- ZrFeP (zirconium iron phosphide) in No. 62: r2SCAN bulk modulus 158 GPa
- ReCd15Hg8Se16S8 in No. 1: r2SCAN bulk modulus 51 GPa
- Sm2ZnGa3 intermetallic in No. 69: r2SCAN bulk modulus 73 GPa
- Ag4SO4Te in No. 198: r2SCAN bulk modulus 44 GPa
- Na2Pt3Sb (sodium platinum antimonide) in No. 166: r2SCAN bulk modulus 114 GPa
- Er3Zn7Ga4 intermetallic in No. 12: r2SCAN bulk modulus 90 GPa
- La3NiIr2 in Pnma: r2SCAN bulk modulus 69 GPa
- Sc2Te in Pnma: r2SCAN bulk modulus 73 GPa